DFT results

1. bare AlN(10-10), band of the symmetric N-C stretch of CH3 bonded to N (mixed with the rock of CH3 bonded to N; one mode per cell) at the reacting site after the step SiMe3(NMe2) → SiMe3* + NMe2*, supercell cross-section 0.9 nm²: r2SCAN+rVV10 (remark: not checked against measurements; the product may have lower forms) surface-normal component of the infrared intensity per cell 15 km/mol